DFT results

PBE0@PBE run on Mo2SSe2Te (space group P3m1), +1.5% biaxial strain in the (0001) plane, other dimensions held finished: calculated smallest direct gap = 1.802 eV